clean Ta(110), surface Ta atom (bonded to 10 Ta, and to N of the adsorbate; 0.3 Å above the adsorbate-free surface's top heavy atom; one of 4 alike) beside the adsorbed product of the step Ti(NMe2)4 → Ti(NMe2)3* + NMe2*, adsorbed at a surface density of 0.81 × 10¹⁴ per cm² by r2SCAN+rVV10 (remark: the product may have lower forms) -> shortest bond length Ta-Ta 2.81 Å, longest bond length Ta-Ta 3.46 Å, bond length Ta-N (to the adsorbate) 2.24 Å